Simulation summary

| Formula | Case | Method | Remark | Elastic constant C44 [GPa] | Elastic constant C55 [GPa] | Elastic constant C66 [GPa] |
|---|---|---|---|---|---|---|
| polar orthorhombic HfO2 (space group 29) with cation-site Fe at 6.25% and compensating O vacancies on 1.56% of the O sublattice | cell and ions relaxed to zero stress, single Hf30Fe2O63 SQS cell, single-domain state, 1 along the long axis, 3 along P measured from the fluorite phase | DFT-LDA | not checked against measurements | 83 | 85 | 127 |
| polar Pca2₁ ZrO2 with cation-site fractions of 6.25% La and 6.25% Nb | one Zr28La2Nb2O64 quasi-random supercell as a single-domain (001) film, equibiaxial strain of +2%, Voigt axes set with 1 on the long axis and 3 on the polarization vector counted from the fluorite structure | r²SCAN+rVV10 | not checked against measurements | 74 | 53 | 85 |
| polar orthorhombic (Pca21) ZrO2 with Ga on 3.12% of the cation sites, Sc on 3.12% of the cation sites and compensating vacancies on 1.56% of the O sites | stress-free, one quasi-random Zr30GaScO63 cell, single domain, axis 1 the long one and 3 along the polarization as counted from fluorite | r²SCAN+rVV10 | not checked against measurements | 75 | 73 | 110 |
| polar orthorhombic (Pca21) HfO2 with Ti on 6.25% of the cation sites | one Hf30Ti2O64 quasi-random supercell as a single-domain (111) film, equibiaxial strain of +3%, Voigt axes set with 1 on the long axis and 3 on the polarization vector counted from the fluorite structure | DFT-LDA | not checked against measurements; linear only in small strains | 80 | 29 | 102 |
| O-deficient orthorhombic Pca2_1 HfO2 with uncompensated vacancies on 6.25% of the O sites | stress-free Hf32O60 cell, monodomain, 1 = long axis, 3 = polarization direction with fluorite as the nonpolar reference | DFT-LDA | not checked against measurements | 94 | 100 | 142 |
| polar Pca2₁ ZrO2 with cation-site fractions of 6.25% Gd and 6.25% Nb | cell and ions relaxed to zero stress, single Zr28Gd2Nb2O64 SQS cell, single-domain state, 1 along the long axis, 3 along P measured from the fluorite phase | r2SCAN meta-GGA | not checked against measurements | 82 | 77 | 114 |
| polar orthorhombic (Pca21) ZrO2 with Mg on 3.12% of the cation sites and compensating vacancies on 1.56% of the O sites | (111) film at +3% biaxial strain, one quasi-random Zr31MgO63 cell, single domain, axis 1 the long one and 3 along the polarization as counted from fluorite | r²SCAN+rVV10 | not checked against measurements; the polar phase is strongly distorted | 62 | 10 | 62 |
| O-deficient orthorhombic Pca2_1 Hf0.25Zr0.75O2 with uncompensated vacancies on 6.25% of the O sites | cell and ions relaxed to zero stress, single Zr24Hf8O60 SQS cell, single-domain state, 1 along the long axis, 3 along P measured from the fluorite phase | DFT-LDA | not checked against measurements | 85 | 94 | 130 |
| polar orthorhombic (Pca21) ZrO2 with Ga on 6.25% of the cation sites and compensating vacancies on 1.56% of the O sites | (111) film at -1% biaxial strain, one quasi-random Zr30Ga2O63 cell, single domain, axis 1 the long one and 3 along the polarization as counted from fluorite | r2SCAN meta-GGA | not checked against measurements; the polar phase is strongly distorted | 50 | 50 | 61 |
| polar orthorhombic HfO2 (space group 29) with cation-site Sm at 6.25% and compensating O vacancies on 1.56% of the O sublattice | cell and ions relaxed to zero stress, single Hf30Sm2O63 SQS cell, single-domain state, 1 along the long axis, 3 along P measured from the fluorite phase | r²SCAN+rVV10 | not checked against measurements | 92 | 86 | 123 |
| polar orthorhombic HfO2 (space group 29) with cation-site Yb at 12.5% and compensating O vacancies on 3.12% of the O sublattice | cell and ions relaxed to zero stress, single Hf28Yb4O62 SQS cell, single-domain state, 1 along the long axis, 3 along P measured from the fluorite phase | r²SCAN+rVV10 | not checked against measurements | 80 | 62 | 108 |
| polar orthorhombic HfO2 (space group 29) with cation-site Ba at 9.38% and compensating O vacancies on 4.69% of the O sublattice | cell and ions relaxed to zero stress, single Hf29Ba3O61 SQS cell, single-domain state, 1 along the long axis, 3 along P measured from the fluorite phase | GGA-PBEsol | not checked against measurements; a more distorted form of the stress-free polar phase is lower | 75 | 69 | 95 |
| polar orthorhombic ZrO2 (space group 29) with cation-site Sr at 6.25% and compensating O vacancies on 3.12% of the O sublattice | one Zr30Sr2O62 quasi-random supercell as a single-domain (111) film, equibiaxial strain of 0%, Voigt axes set with 1 on the long axis and 3 on the polarization vector counted from the fluorite structure | r2SCAN meta-GGA | not checked against measurements | 80 | 67 | 93 |
| polar orthorhombic HfO2 (space group Pca2₁) | (001) film, +2% biaxial strain, single domain, axis 1 = long axis, axis 3 ∥ P (fluorite reference) | DFT-LDA | not checked against measurements | 93 | 88 | 125 |
| polar orthorhombic (Pca21) Hf0.5Zr0.5O2 with Ti on 6.25% of the cation sites | one Hf15Zr15Ti2O64 quasi-random supercell as a single-domain (001) film, equibiaxial strain of -2%, Voigt axes set with 1 on the long axis and 3 on the polarization vector counted from the fluorite structure | r²SCAN+rVV10 | not checked against measurements | 95 | 104 | 152 |
| polar orthorhombic (Pca21) ZrO2 with Te on 12.5% of the cation sites | stress-free, one quasi-random Zr28Te4O64 cell, single domain, axis 1 the long one and 3 along the polarization as counted from fluorite | DFT-LDA | not checked against measurements | 87 | 93 | 115 |
| polar orthorhombic (Pca21) ZrO2 with Ti on 12.5% of the cation sites | (111) film at 0% biaxial strain, one quasi-random Zr28Ti4O64 cell, single domain, axis 1 the long one and 3 along the polarization as counted from fluorite | r2SCAN meta-GGA | not checked against measurements | 78 | 57 | 103 |
| polar Pca2₁ Hf0.5Zr0.5O2 with cation-site fractions of 12.5% Y and 12.5% Nb | cell and ions relaxed to zero stress, single Hf12Zr12Y4Nb4O64 SQS cell, single-domain state, 1 along the long axis, 3 along P measured from the fluorite phase | r²SCAN+rVV10 | not checked against measurements | 86 | 83 | 122 |
| polar orthorhombic (Pca21) ZrO2 with Al on 6.25% of the cation sites, Ge on 3.12% of the cation sites and compensating vacancies on 1.56% of the O sites | stress-free, one quasi-random Zr29Al2GeO63 cell, single domain, axis 1 the long one and 3 along the polarization as counted from fluorite | r2SCAN meta-GGA | not checked against measurements; the polar phase is strongly distorted | 69 | 39 | 74 |
| polar orthorhombic (Pca21) Hf0.5Zr0.5O2 with Fe on 12.5% of the cation sites and compensating vacancies on 3.12% of the O sites | stress-free, one quasi-random Hf14Zr14Fe4O62 cell, single domain, axis 1 the long one and 3 along the polarization as counted from fluorite | HSE06 hybrid DFT | not checked against measurements | 74 | 51 | 85 |
| La–Ga co-doped polar o-phase ZrO2 (Pca2_1) with La on 3.12% and Ga on 3.12% of cation sites, compensated by vacancies on 1.56% of O sites | cell and ions relaxed to zero stress, single Zr30LaGaO63 SQS cell, single-domain state, 1 along the long axis, 3 along P measured from the fluorite phase | GGA-PBEsol | not checked against measurements | 79 | 77 | 106 |
| polar orthorhombic Hf0.5Zr0.5O2 (space group 29) with cation-site Gd at 6.25% and compensating O vacancies on 1.56% of the O sublattice | one Hf15Zr15Gd2O63 quasi-random supercell as a single-domain (001) film, equibiaxial strain of -2%, Voigt axes set with 1 on the long axis and 3 on the polarization vector counted from the fluorite structure | r2SCAN meta-GGA | not checked against measurements | 88 | 87 | 130 |
| Pca2₁ HfO2 with 3.12% Sc on cation sites and 1.56% H on anion sites | cell and ions relaxed to zero stress, single Hf31ScO63H SQS cell, single-domain state, 1 along the long axis, 3 along P measured from the fluorite phase | r2SCAN meta-GGA | not checked against measurements | 94 | 92 | 133 |
| polar orthorhombic ZrO2 (space group 29) with cation-site Ca at 3.12% and compensating O vacancies on 1.56% of the O sublattice | one Zr31CaO63 quasi-random supercell as a single-domain (111) film, equibiaxial strain of -2%, Voigt axes set with 1 on the long axis and 3 on the polarization vector counted from the fluorite structure | GGA-PBEsol | not checked against measurements | 79 | 81 | 114 |
| polar orthorhombic (Pca21) ZrO2 with Al on 6.25% of the cation sites and compensating vacancies on 1.56% of the O sites | (001) film at -3% biaxial strain, one quasi-random Zr30Al2O63 cell, single domain, axis 1 the long one and 3 along the polarization as counted from fluorite | DFT-LDA | not checked against measurements | 73 | 81 | 126 |
| polar orthorhombic (Pca21) ZrO2 with Si on 6.25% of the cation sites and uncompensated vacancies on 3.12% of the O sites | stress-free, one quasi-random Zr30Si2O62 cell, single domain, axis 1 the long one and 3 along the polarization as counted from fluorite | r²SCAN+rVV10 | not checked against measurements | 78 | 56 | 93 |
| polar orthorhombic (Pca21) Hf0.5Zr0.5O2 with Al on 6.25% of the cation sites, Sc on 6.25% of the cation sites and compensating vacancies on 3.12% of the O sites | stress-free, one quasi-random Hf14Zr14Al2Sc2O62 cell, single domain, axis 1 the long one and 3 along the polarization as counted from fluorite | DFT-LDA | not checked against measurements; a more distorted form of the stress-free polar phase is lower | 69 | 66 | 109 |
| polar orthorhombic Hf0.5Zr0.5O2 (space group 29) with cation-site La at 6.25% and compensating O vacancies on 1.56% of the O sublattice | one Hf15Zr15La2O63 quasi-random supercell as a single-domain (001) film, equibiaxial strain of -1%, Voigt axes set with 1 on the long axis and 3 on the polarization vector counted from the fluorite structure | DFT-LDA | not checked against measurements | 87 | 88 | 124 |
| polar orthorhombic Hf0.5Zr0.5O2 (space group 29) with cation-site Nd at 12.5% and compensating O vacancies on 3.12% of the O sublattice | cell and ions relaxed to zero stress, single Hf14Zr14Nd4O62 SQS cell, single-domain state, 1 along the long axis, 3 along P measured from the fluorite phase | r2SCAN meta-GGA | not checked against measurements | 74 | 57 | 94 |
| polar Pca2₁ HfO2 with cation-site fractions of 6.25% Mg and 12.5% Ta | cell and ions relaxed to zero stress, single Hf26Ta4Mg2O64 SQS cell, single-domain state, 1 along the long axis, 3 along P measured from the fluorite phase | GGA-PBEsol | not checked against measurements | 85 | 83 | 123 |
| polar orthorhombic (Pca21) ZrO2 with Ce on 6.25% of the cation sites | one Zr30Ce2O64 quasi-random supercell as a single-domain (111) film, equibiaxial strain of -3%, Voigt axes set with 1 on the long axis and 3 on the polarization vector counted from the fluorite structure | r²SCAN+rVV10 | not checked against measurements | 86 | 92 | 128 |
| polar orthorhombic Hf0.5Zr0.5O2 (space group 29) with cation-site Al at 6.25% and compensating O vacancies on 1.56% of the O sublattice | one Hf15Zr15Al2O63 quasi-random supercell as a single-domain (111) film, equibiaxial strain of -2%, Voigt axes set with 1 on the long axis and 3 on the polarization vector counted from the fluorite structure | r2SCAN meta-GGA | not checked against measurements; the polar phase is strongly distorted | 30 | 43 | 54 |